Computed values

We ran DFT (r2SCAN) on TlVO2(TeO3) in Pna2_1 and found that its separation between the self-trapped electron level and the bottom of the conduction band is 1.69 eV, its stabilization energy due to electron self-trapping is 0.79 eV and its V-site electron polaron level below the conduction band edge is 1.69 eV.